DFT results

| compound | case | functional | remark | result |
|---|---|---|---|---|
| interstitial O near the interface of Al2O3 on Ga-terminated GaAs(001) | 8.1 Å into the GaAs from interface 2, the lower cation-terminated (001) face of GaAs against Al2O3, bonded to 1 As + 1 Ga at charge 0, bonded to 4 Ga at charge -2 | HSE06 | one site in one model; one charge is only metastable; this method missed its lab check | thermodynamic charge transition level ε(0/-1) referenced to the GaAs valence band maximum 2.22 eV; thermodynamic transition level (0/-1), energy below the conduction band edge of GaAs -0.97 eV; E(0/-1) − EV, with EV of amorphous Al2O3 5.02 eV; thermodynamic transition level (0/-1), energy below the conduction band minimum of amorphous Al2O3 0.42 eV |
| an As vacancy near the interface of pseudomorphic Al0.25Ga0.75As on GaAs(001) | 9.2 Å into the GaAs from interface 1, at a site bonded to 4 Ga | TASK | one site in one model; one charge is only metastable; the same calculation in HSE06 missed its lab check | thermodynamic charge transition level ε(+3/+2) referenced to the GaAs valence band maximum -0.05 eV; thermodynamic charge transition level ε(+3/+1) referenced to the GaAs valence band maximum -0.22 eV; thermodynamic charge transition level ε(+2/+1) referenced to the GaAs valence band maximum -0.38 eV |